formula	functional	interband ε2 (0.5 eV)	interband ε2 (0.75 eV)	interband ε2 (1 eV)	interband ε2 (1.25 eV)	interband ε2 (1.5 eV)	interband ε2 (2 eV)
Al	r2SCAN	21	52	56	22	17	39